A V$_{Cr}^{×}$ center in MgFeCr$_3$AlO$_8$ in R3m (28 atoms per supercell, pure elements as reference) was studied in TM (remark: not the ground state; doubtful: it includes the strain energy of another functional's geometry), where its E$_f$ equals 4.0 eV. Mg substituting for Ca (site 1 of 3) in Ca6Si2O in P21/c (1 in 24) was studied in PBE0, where its computed largest gap near E$_F$ equals 1.292 eV and its computed highest occupied to lowest unoccupied eigenvalue gap equals 1.292 eV. Pb substituting for Nb in HfNb2Mo in P4/mmm (1 in 16) was studied in r²SCAN, where its unit-cell parameter a equals 3.265 Å, its c lattice constant equals 6.938 Å, its average of the 13 shortest interatomic distances from the doping site equals 3.074 Å and its per-atom volume change ΔV/V$_0$ equals 0.853 %. The (11-20) surface of SrNi2F6 in P-31m (10.4 Å film) was studied in r²SCAN, where its E$_{surf}$ equals 0.7 J/m2. A Ni$_{Pd}$ center in LaPd$_2$F$_8$ in C2/m (on 1 of 6 sublattice sites) was studied in r²SCAN (remark: doubtful: the cells may be in different spin or electronic states, so their differences needn't come from the stated change), where its electronic density of states near the Fermi level (within about 0.4 eV) equals 0.209 states/eV per atom. Within PET-OMat-S (machine-learned potential), LaPt$_2$Zn$_4$ in P4$_2$/mnm is found to have a mean atomic volume of 18 Å³/atom. RbLiGeF$_6$ in P312 was studied in SevenNet-l3i5 (machine-learned potential), where its incompressibility equals 29 GPa. Sc$_2$AsS (11-20) in R-3m (13.1 Å thick film) was studied in LDA, where its work function Φ equals 3.8 eV.